{"formula": "non-crystalline InGaZnO4 formed by cooling at 270 kelvin per picosecond", "case": "In atom (neighbours O at 2.09, 2.13, 2.17, 2.32 and 2.44 Å; H at 1.79 Å; nearest metal Ga at 2.98 Å; 1.79 Å from the defect) at an O vacancy holding one H (charge 0; as H on metal; the missing O was bonded to 2 In and 1 Ga; nearest metals Ga at 1.9 Å, In at 2.3 Å, Zn at 2.7 Å, In at 2.7 Å and In at 3.6 Å)", "xc": "r²SCAN", "remark": "a learned potential made the glass; it may ionize in a larger cell; this form is never the stable one in HSE06", "s-channel spin population in the atom's projector augmented-wave sphere [electrons]": 0.002, "p component of the local spin magnetization in the PAW sphere [electrons]": 0.004, "on-site d spin population (PAW sphere) [electrons]": 0.002}